Simulation summary

Calculations on K₂CeSbSe₄ (P2/m, monoclinic) with r2SCAN+rVV10 yield an absolute value of the spin moment μ_S at the Ce site (SOC included) of 0.98 μB.